DFT results

The F–vacancy complex ($\mathrm{F_{O}}$–$\mathrm{V_{O}}$) in monoclinic HfO$_2$ (4-fold Hf-coordinated O site (mean distance 2.20 Å) and 3-fold Hf-coordinated O site (mean distance 2.08 Å), total magnetic moment 0 μB for q = -1 and 1 μB for q = -2) was studied in HSE06 hybrid DFT (remark: a lower electronic state was found; such energies were too low in their lab check), where its E$_{abs}$ for electron photoemission to the conduction band from q = -2 (vertical) equals 0.89 eV.